DFT results

MnFeB<sub>3</sub> (Cmcm, no. 63), (001) slab, 10.3 Å slab by PBEsol → work function φ 5.48 eV
CoPdHf<sub>3</sub>Si<sub>4</sub> (Cm, no. 8) by r2SCAN → ρ<sub>calc</sub> 9.662 g/cm^3, average nearest-neighbor distance ⟨d<sub>NN</sub>⟩ 2.431 Å, unit-cell parameter a 9.716 Å, b-axis length 3.972 Å, lattice parameter c 7.706 Å, cell angle beta (conventional cell) 110.0 deg
HgZnS2 (I-42d), Ga substituting for Zn, 1 in 8 by MACE-MPA-0 (machine-learned potential) → energy of substitution 0.25 eV
Cu<sub>2</sub>InGa<sub>5</sub>P<sub>4</sub>S<sub>4</sub> (I-42m, no. 121) by r2SCAN → ρ<sub>calc</sub> 4.362 g/cm^3, average nearest-neighbor distance ⟨d<sub>NN</sub>⟩ 2.339 Å, unit-cell parameter a 5.444 Å, lattice parameter c 21.65 Å, mean interatomic distance between indium and its 4 nearest neighbouring atoms 2.499 Å, mean interatomic distance between gallium and its 4 nearest neighbouring atoms 2.345 Å